DFT results

Q: What does DFT (PBEsol) give for the Mg8Au3Bi2(010) surface (Cmmm) (slab thickness = 21.9 Å)?
A: The electronic density of states near the Fermi level (within about 0.2 eV) is 0.296 states/eV per atom.

Q: What does DFT (r2SCAN) give for the (100) surface of WCrB (Immm) (9.1 Å film)?
A: The electronic density of states near the Fermi level (within about 0.2 eV) is 0.619 states/eV per atom.

Q: What does DFT (r2SCAN) give for the IrNiSi(001) surface (P4/nmm) (slab thickness = 11.9 Å)?
A: The electronic density of states near the Fermi level (within about 0.2 eV) is 0.815 states/eV per atom.

Task: estimate the DFT (PBEsol) result for the (11-20) surface of CoPdNi2 (P-6m2) (7.7 Å film).
Answer: electronic density of states near the Fermi level (within about 0.2 eV) 1.366 states/eV per atom, spin polarization around the Fermi energy -73.25 % and largest local magnetic moment (spin contribution) 1.996 μB